First-principles data

cubic Rh₆Gd₂BC (Fm3̄m); PBEsol+DMFT; largest long-lived d-shell local moment in the paramagnetic state 0.096 Bohr magnetons; largest instantaneous d-shell magnetic moment 1.232 Bohr magnetons; effective mass enhancement 1.156
orthorhombic Ag₄TiY (Cmmm), on the lattice of YScAg4; PBEsol+DMFT; largest long-lived d-shell local moment in the paramagnetic state 0.936 Bohr magnetons; largest instantaneous d-shell magnetic moment 1.852 Bohr magnetons; effective mass enhancement 1.886
monoclinic molybdenum diphosphide (C2/m); PBEsol+DMFT; largest long-lived d-shell local moment in the paramagnetic state 0.055 Bohr magnetons; largest instantaneous d-shell magnetic moment 1.713 Bohr magnetons; effective mass enhancement 1.058
CoPd5 (P-62m), +2.25% biaxial strain in the (10-10) plane; PBEsol+DMFT; largest long-lived d-shell local moment in the paramagnetic state 1.951 Bohr magnetons; largest instantaneous d-shell magnetic moment 2.067 Bohr magnetons; effective mass enhancement 2.264